Calculated properties

formula  symmetry  functional  modulus of rigidity (G) [GPa]  elastic modulus [GPa]  ν  D$_{calc}$ [g/cc]  modulus of hydrostatic compression [GPa]  universal anisotropy index A^U
AuRh2S4  Fd-3m  r²SCAN  21.5  60.8  0.42  6.98  121  0.02
NbVO$_{5}$  P4/nmm  r²SCAN  47.9  123  0.28  3.96  85.5  0.90
Zr6MnSn2  P-62m  r²SCAN  49.5  128  0.29  7.02  98.7  1.1
SrNiZnGa  R3m  r²SCAN  28.0  73.0  0.30  5.57  59.1  2.7
Ca$_{2}$Fe$_{3}$B$_{5}$  C2  r²SCAN  68.9  174  0.26  4.15  117  2.0
LaPtO$_{3}$  Pbcm  r²SCAN  46.6  123  0.32  8.47  111  0.46
Nb$_{4}$FeGe$_{3}$  I4/mcm  r²SCAN  93.6  240  0.28  8.44  182  0.38
CaSnF$_{4}$  P4/mmm  r²SCAN  31.0  82.7  0.33  4.36  82.6  0.30
SrSF  C2/m  r²SCAN  28.7  72.5  0.27  3.92  49.2  0.83
Sc₂FeInC  P4/mmm  r²SCAN  71.4  176  0.24  5.54  110  0.60
La$_{3}$N$_{2}$S  P-3m1  r²SCAN  57.4  147  0.28  6.36  110  0.17
Ca$_{3}$Si$_{2}$N$_{2}$  P2$_{1}$/m  r²SCAN  41.6  104  0.25  2.62  67.5  0.33
Sm$_{2}$RuGe$_{2}$  C2/m  r²SCAN  49.6  127  0.27  8.40  92.8  0.35
Hf4SiC2P  P-6m2  r²SCAN  126  306  0.22  10.8  178  0.09
C$_{6}$H$_{6}$OS$_{4}$  Cc  r2SCAN+rVV10  4.7  12.5  0.32  1.73  11.4  2.4
LaGa$_{2}$Al$_{3}$  C2/m  r²SCAN  25.3  68.2  0.35  4.96  72.8  4.0
Sr2In5Sn4  C2/m  r²SCAN  12.1  32.9  0.36  6.27  40.2  0.80
ScHf$_{2}$NiIr$_{2}$Al$_{3}$  Amm2  r²SCAN  56.9  153  0.34  10.4  158  4.3
Ga4GeS7  Pc  r²SCAN  22.3  56.1  0.26  3.45  37.7  0.67
Ba$_{2}$CoSbO$_{6}$  I4/mmm  r2SCAN+U  86.8  213  0.23  6.85  126  0.37
SrPt$_{3}$As  P4mm  r²SCAN  44.6  120  0.35  12.8  127  0.35
Ba$_{5}$OSe$_{4}$  I4  r2SCAN+rVV10  22.5  56.7  0.26  5.09  39.1  0.73
Ba$_{6}$IrPdAg$_{2}$  R3  r²SCAN  7.4  20.0  0.34  5.25  21.3  0.41
Sc$_{3}$FeRu$_{4}$  P4/mmm  r²SCAN  70.9  186  0.31  7.98  164  0.08
Ba$_{3}$P$_{2}$ (barium phosphide)  Ia-3  r2SCAN+rVV10  8.5  23.2  0.36  3.75  28.3  0.05
Ni2Ga2Al  P-3m1  r²SCAN  83.0  209  0.26  6.98  144  0.19
Y2Pt2Ga  Immm  r²SCAN  40.0  108  0.35  10.3  121  0.92
half-Heusler TiIrSb  -  r²SCAN  71.1  188  0.32  10.4  172  0.04
Ba7Sr4Ca  C2/m  r²SCAN  6.6  16.3  0.23  3.08  9.9  2.7
Y4AsP2S  P2/m  r²SCAN  63.1  153  0.22  4.75  90.0  0.44
BiP$_{3}$O$_{9}$ (bismuth metaphosphate)  P2$_{1}$/c  r²SCAN  25.8  67.8  0.32  4.31  60.5  2.6
Sc$_{3}$TiSn$_{2}$N$_{2}$  P3m1  r²SCAN  84.5  207  0.23  5.74  126  0.02